- Hf5Ru4Ag (P4/mmm): r²SCAN mean Bader basin volume (Hf) 13.4 Å³, mean Bader basin volume (Ru) 21.2 Å³, mean Bader basin volume (Ag) 22.2 Å³